First-principles data

1. amorphous In-Ga-O with In:Ga = 1:5, Ga atom (neighbours O at 1.78, 1.84, 1.88 and 1.95 Å; nearest metal Ga at 2.76 Å; 2.45 Å from the defect) at an O vacancy (charge +2; the missing O was bonded to 1 In and 2 Ga; nearest metals Ga at 2.1 Å, Ga at 2.4 Å, In at 2.5 Å, Ga at 3.6 Å and Ga at 3.6 Å): r²SCAN (remark: such values missed their lab check; a learned potential made the glass; includes a lasting rearrangement of the glass) ⁷¹Ga quadrupole coupling C_Q (eQV_zz/h) 26.8 MHz, electric-field-gradient (EFG) asymmetry η 0.67
2. amorphous Ga-Zn oxide (Ga:Zn = 2:1), Ga atom (bonded to 4 O; 3.90 Å from the defect) at an O vacancy with one H 2.2 Å away (charge -1; as H on metal; the missing O was bonded to 2 Ga and 1 Zn; the metals nearest to the vacant site are Ga at 1.2 Å, Zn at 1.9 Å, Ga at 2.4 Å, Ga at 2.7 Å and Zn at 3.1 Å): r²SCAN (remark: such values missed their lab check; a learned potential made the glass; metals trap two of the electrons) ⁷¹Ga quadrupole coupling C_Q (eQV_zz/h) 26.7 MHz, electric-field-gradient (EFG) asymmetry η 0.44
3. amorphous mixed oxide of indium, gallium and zinc in the atomic proportions 1:4:1, Ga atom (bonded to 5 O; 2.63 Å from the defect) at an O vacancy (charge +2; the missing O was bonded to 2 Ga and 1 Zn; nearest metals Ga at 1.9 Å, Zn at 2.1 Å, Ga at 2.6 Å, Ga at 3.4 Å and Ga at 3.4 Å): HSE06 on r²SCAN geometries (remark: such values missed their lab check; a learned potential made the glass; includes a lasting rearrangement of the glass) ⁷¹Ga quadrupole coupling C_Q (eQV_zz/h) 16.5 MHz
4. amorphous mixed oxide of indium, gallium and zinc in the atomic proportions 1:2:1, Ga atom (bonded to 4 O; 3.21 Å from the defect) at an O vacancy holding two H (charge +2; as one H on metal and a hydroxyl; the missing O was bonded to 2 In, 1 Ga and 1 Zn; nearest metals Zn at 2.0 Å, In at 2.2 Å, In at 2.3 Å, Ga at 2.5 Å and In at 3.4 Å): LAK on r²SCAN geometries (remark: such values missed their lab check; a learned potential made the glass) ⁷¹Ga quadrupole coupling C_Q (eQV_zz/h) 13.7 MHz
5. amorphous In-Ga-Zn oxide (In:Ga:Zn = 2:3:1), Ga atom (bonded to 4 O; 3.13 Å from the defect) at an O vacancy holding one H (charge +1; as H on metal; the missing O was bonded to 1 In, 2 Ga and 1 Zn; nearest metals Ga at 1.8 Å, Zn at 2.2 Å, In at 2.4 Å, Ga at 3.1 Å and Zn at 3.5 Å): HSE06 on r²SCAN geometries (remark: such values missed their lab check; a learned potential made the glass; includes a lasting rearrangement of the glass) ⁷¹Ga quadrupole coupling C_Q (eQV_zz/h) -24.9 MHz
6. non-crystalline Ga₂O₃, Ga atom (bonded to 4 O; 2.38 Å from the defect) at an O vacancy holding two H (charge +2; as one H on metal and a hydroxyl; the missing O was bonded to 3 Ga; nearest metals Ga at 1.9 Å, Ga at 2.3 Å, Ga at 2.5 Å, Ga at 2.7 Å and Ga at 2.9 Å): r²SCAN (remark: such values missed their lab check; a learned potential made the glass) ⁷¹Ga quadrupole coupling C_Q (eQV_zz/h) 27.2 MHz, electric-field-gradient (EFG) asymmetry η 0.57
7. amorphous In-Ga-O with In:Ga = 2:1, Ga atom (bonded to 4 O at 1.82 to 2.00 Å), defect-free quenched configuration #6: HSE06 on r²SCAN geometries (remark: such values missed their lab check; a learned potential made the glass) ⁷¹Ga quadrupole coupling C_Q (eQV_zz/h) -33.3 MHz
8. amorphous Ga-Zn-O with Ga:Zn = 5:1, Ga atom (bonded to 4 O; 3.47 Å from the defect) at an O vacancy holding one H (charge -1; as H on metal; the missing O was bonded to 3 Ga; nearest metals Ga at 1.5 Å, Ga at 1.5 Å, Ga at 1.8 Å, Ga at 3.3 Å and Ga at 3.5 Å): HSE06 on r²SCAN geometries (remark: such values missed their lab check; a learned potential made the glass; metals trap two of the electrons) ⁷¹Ga quadrupole coupling C_Q (eQV_zz/h) -17.2 MHz
9. amorphous In-Ga-O with In:Ga = 1:2, Ga atom (bonded to 4 O; 3.85 Å from the defect) at an O vacancy (charge +2; the missing O was bonded to 3 Ga; nearest metals Ga at 1.8 Å, Ga at 2.1 Å, Ga at 2.8 Å, In at 3.1 Å and Ga at 3.5 Å): LAK on r²SCAN geometries (remark: such values missed their lab check; a learned potential made the glass) ⁷¹Ga quadrupole coupling C_Q (eQV_zz/h) -19.5 MHz
10. amorphous Ga-Zn-O with Ga:Zn = 1:1, Ga atom (bonded to 5 O; to 4 O without the defect; 3.43 Å from the defect) at interstitial H (charge -1; as H on metal; nearest metals Ga at 1.6 Å, Ga at 2.5 Å, Zn at 2.7 Å, Ga at 2.8 Å and Zn at 3.0 Å): HSE06 on r²SCAN geometries (remark: such values missed their lab check; a learned potential made the glass; usually not the lowest form at this charge; includes a lasting rearrangement of the glass) ⁷¹Ga quadrupole coupling C_Q (eQV_zz/h) -22.1 MHz
11. amorphous In-Ga oxide (In:Ga = 3:1), Ga atom (bonded to 6 O at 1.90 to 2.16 Å), defect-free, quenched sample 6: HSE06 on r²SCAN geometries (remark: such values missed their lab check; a learned potential made the glass) ⁷¹Ga quadrupole coupling C_Q (eQV_zz/h) 13.2 MHz